Simulation summary

LaNiSb2 in P4/nmm | HSE06 hybrid DFT | density of states within about 0.2 eV of the Fermi level 0.427 states/eV per atom
SrZrSb2 in R-3m | MS2 | density of states within about 0.2 eV of the Fermi level 0.228 states/eV per atom | mean Fermi velocity 5.781 10⁵ m/s